DFT results

film of rock-salt TbAs(100) on cubic TiN(100), fit 2; r2SCAN+rVV10; ideal work of separation: 0.914 J/m²; shortest distance across the interface: 2.61 Å; Φ(film) − Φ(substrate): 1.15 eV
Ca(001)–NaCl(110) (rock salt structure) interface; r2SCAN+rVV10 (remark: this method failed a lab check: a work of adhesion's change between two substrates); ideal work of separation: 0.450 J/m²; interfacial work of adhesion (bounded above by 2γ of the metal): 0.451 J/m²; θ_c: 100 deg
film of bcc Li(100) on cubic SrHg(100), fit 2; r2SCAN+rVV10; ideal work of separation: 1.41 J/m²; shortest distance across the interface: 2.51 Å; Φ(film) − Φ(substrate): -0.810 eV
film of fcc Au(111) on hexagonal BaAgSb(0001); r2SCAN+rVV10 (remark: this method failed a lab check: work of separation); ideal work of separation: 0.925 J/m²
film of orthorhombic CaZrO₃(001) on tetragonal AlGaAs₂(100) [zincblende (110)]; r2SCAN+rVV10; ideal work of separation: 1.87 J/m²; shortest distance across the interface: 1.77 Å; interface dipole potential: -1.71 eV
film of bcc Ta(110) on cubic CoSi₂(111); r2SCAN+rVV10; ideal work of separation: 4.38 J/m²; shortest distance across the interface: 2.44 Å; Φ(film) − Φ(substrate): -0.246 eV
Ca(001)–V-terminated V₂AlC(0001) (211 MAX structure) interface; r2SCAN+rVV10; ideal work of separation: 2.14 J/m²; interfacial work of adhesion (bounded above by 2γ of the metal): 1.10 J/m²; θ_c: 0 deg; interface spacing: 2.72 Å
film of hexagonal TaB₂(101̄1) on B2 TiTc(110), fit 3; r2SCAN+rVV10; ideal work of separation: 4.36 J/m²; shortest distance across the interface: 2.09 Å; Φ(film) − Φ(substrate): -0.107 eV
film of tetragonal SmSF(001) on cubic Na₂S(111); r2SCAN+rVV10; ideal work of separation: 0.364 J/m²; shortest distance across the interface: 2.74 Å; interface dipole potential: 0.949 eV
film of hexagonal MgTe(101̄0) on orthorhombic YF₃(101); r2SCAN+rVV10; ideal work of separation: 0.649 J/m²; shortest distance across the interface: 1.95 Å; interface dipole potential: 1.30 eV
film of trigonal Ge₂Sb₂Te₅(0001) on rhombohedral YOF(0001); r2SCAN+rVV10; ideal work of separation: 0.235 J/m²; shortest distance across the interface: 3.19 Å; interface dipole potential: 0.191 eV
Li(110)–Ta₂C(011̄2) (anti-CdI2 structure) interface; r2SCAN+rVV10; ideal work of separation: 2.20 J/m²; interfacial work of adhesion (bounded above by 2γ of the metal): 1.10 J/m²; θ_c: 0 deg; interface spacing: 1.75 Å